[HSE06 on r²SCAN geometries] silicon (Si) [Fd-3m, no. 227], interstitial Cl in the core of the full 60° dislocation, Burgers vector 1/2⟨110⟩, line along ⟨110⟩, glide plane (111), core structure: glide set, with a 5/7 ring and its core atoms paired along the line, one defect per 15.4 Å of line (remark: not checked against measurements): equilibrium charge state q at the dislocation core for E_F = E_VBM + E_g/2 = 1 e, thermodynamically stable defect charge state in bulk, midgap Fermi level = 1 e, bulk defect level (+1/0) above E_v = 1.10 eV
[HSE06 on r²SCAN geometries] gallium arsenide (GaAs) [F-43m, no. 216], silicon on the arsenic sublattice at the As core of an undissociated 60° perfect dislocation, Burgers vector 1/2⟨110⟩, line along ⟨110⟩, glide plane (111), core structure: glide set, with a 5/7 ring and a single period, one defect per 16.0 Å of line (remark: not checked against measurements): equilibrium charge state q at the dislocation core for E_F = E_VBM + E_g/2 = 1 e, thermodynamically stable defect charge state in bulk, midgap Fermi level = -1 e
[HSE06 on r²SCAN geometries] silicon carbide (SiC) [P6₃mc, no. 186], Si-site Cu at the Si-core Frank partial dislocation of vacancy character, polytype 4H, Burgers vector b = 1/4[0001], line sense ⟨11-20⟩, fault lying in (0001), best core structure located, defects 12.3 Å apart along the core (remark: not checked against measurements): equilibrium charge state q at the dislocation core for E_F = E_VBM + E_g/2 = -1 e, thermodynamically stable defect charge state in bulk, midgap Fermi level = -1 e, (0/-1) transition level above the bulk valence band maximum for the defect at the dislocation core = 1.48 eV, bulk defect level (+1/0) above E_v = 0.04 eV, bulk defect level (0/-1) above E_v = 1.23 eV, bulk defect level (-1/-2) above E_v = 1.87 eV
[HSE06 on r²SCAN geometries] CdTe [F-43m], Na on Cd's site at the Te core of the Frank partial of interstitial type, Burgers vector 1/3⟨111⟩, line along ⟨110⟩, fault plane (111), lowest core structure found, one defect per 18.5 Å of line (remark: not checked against measurements): equilibrium charge state q at the dislocation core for E_F = E_VBM + E_g/2 = -1 e, thermodynamically stable defect charge state in bulk, midgap Fermi level = -1 e
[HSE06 on r²SCAN geometries] germanium (Ge) [Fd-3m, no. 227], B interstitial at the 30° Shockley partial dislocation, Burgers vector 1/6⟨112⟩, line along ⟨110⟩, glide plane (111), core structure: glide set, with its core atoms paired along the line, one defect per 16.1 Å of line (remark: not checked against measurements; an electronic state is unsure): equilibrium charge state q at the dislocation core for E_F = E_VBM + E_g/2 = -1 e, thermodynamically stable defect charge state in bulk, midgap Fermi level = 1 e, bulk defect level (+1/-1) above E_v = 0.51 eV